Task: estimate the LAK result for the point defect Au_{Pb} in La2PbS4 in I-42d, #122 (substitution level 1/4) (remark: doubtful: it includes the strain energy of another functional's geometry).
Answer: substitutional energy 2.3 eV

Task: estimate the r²SCAN result for P substituting for O in MgO in Fm-3m (1 in 16) (remark: doubtful: it includes the strain energy of another functional's geometry).
Answer: substitutional energy 10.4 eV

Q: What does PBE give for the point defect As_{O} (site 4 of 10) in LaYGeO5 in Pc, #7 (substitution level 1/20)?
A: The substitutional energy is 5.5 eV.

Task: estimate the SevenNet-l3i5 (machine-learned potential) result for the point defect P_{C} (next to 1 Si and 3 Ti) in TiSiC2 in P3m1, #156 (ε_biaxial = -1.5%, strain plane (0001) in the ordered-cell basis, doping level 1/16).
Answer: substitutional energy 1.0 eV

Q: What does vdW-DF give for the point defect Ta_{Nb} in NbWS4 in P-6m2, #187 (substitution level 1/4) (remark: doubtful: it includes the strain energy of another functional's geometry)?
A: The substitutional energy is 0.0 eV.

Task: estimate the WC result for Sb substituting for Si in Cd2GeSiO6 in R3 (1 in 4) (remark: doubtful: it includes the strain energy of another functional's geometry).
Answer: substitutional energy 5.4 eV

Q: What does r²SCAN give for the point defect Ta_{Nb} (6-fold site) in Nb3B2 in P4/mbm, #127 (substitution level 1/18)?
A: The substitutional energy is 0.0 eV.

Task: estimate the PBE+D3(BJ) result for the point defect P_{Se} (next to 3 Ta) in TaMoSe4 in P-6m2, #187 (substitution level 1/16).
Answer: substitutional energy 1.3 eV

Task: estimate the SevenNet-l3i5 (machine-learned potential) result for Ge substituting for Si in diamond cubic Si in Fd-3m (1 in 54).
Answer: substitutional energy 0.0 eV

Q: What does LDA give for the point defect Si_{Al} in rock-salt aluminum nitride (substitution level 1/27) (remark: doubtful: it includes the strain energy of another functional's geometry)?
A: The substitutional energy is 4.4 eV.

Task: estimate the SevenNet-0 (machine-learned potential) result for N substituting for O in alpha-quartz SiO2 in P3221 (1 in 18).
Answer: substitutional energy 5.5 eV

Q: What does PBEsol give for Sb substituting for Si in GeSi2C2Sn in Cm (1 in 10)?
A: The substitutional energy is 2.4 eV.

Task: estimate the SevenNet-0 (machine-learned potential) result for the point defect Ge_{Al} in InAlS3 in R32, #155 (substitution level 1/6).
Answer: substitutional energy 2.1 eV

Q: What does r²SCAN give for C substituting for N (next to 6 Hf) in Hf3ZrN4 in Pm-3m (1 in 16) (remark: doubtful: it includes the strain energy of another functional's geometry)?
A: The substitutional energy is 1.1 eV.

Q: What does MACE-MPA-0 (machine-learned potential) give for the point defect Hg_{In} in ScInGa2O6 in R3, #146 (substitution level 1/4)?
A: The substitutional energy is 3.8 eV.

Q: What does PBEsol give for the point defect Ta_{Nb} in hexagonal niobium diboride (+1.2% (0001) epitaxial strain, dopant fraction 1/8)?
A: The substitutional energy is 0.2 eV.